Simulation summary

an isolated slab with 6 metal-atom layers built from bulk P21/c HfO₂ in the (100) orientation (biaxially strained by -1.5%, no adsorbates) was studied in r²SCAN+rVV10 (remark: this method missed its lab check), where its change from the bulk in the spacing between cation layers 1 and 2 (counted from the surface, mean of both faces) equals -2.0 %, its change from the bulk in the spacing between cation layers 2 and 3 (counted from the surface, mean of both faces) equals 0.2 % and its change from the bulk in the spacing between cation layers 3 and 4 (counted from the surface, mean of both faces) equals -0.3 %.
a free-standing (100) film of 6 cation layers cut from polar orthorhombic (Pca21) ZrO2 (polar axis c, at +3% biaxial strain, bare) was studied in r²SCAN+rVV10 (remark: this method missed its lab check; it may have no barrier to the lower form; only metastable), where its change from the bulk in the spacing between cation layers 1 and 2 (counted from the face with the higher vacuum level) equals 5.7 %, its change from the bulk in the spacing between cation layers 2 and 3 (counted from the face with the higher vacuum level) equals 0.3 %, its change from the bulk in the spacing between cation layers 3 and 4 (counted from the face with the higher vacuum level) equals 0.8 %, its change from the bulk in the spacing between cation layers 4 and 5 (counted from the face with the higher vacuum level) equals 0.8 % and its change from the bulk in the spacing between cation layers 5 and 6 (counted from the face with the higher vacuum level) equals 0.6 %.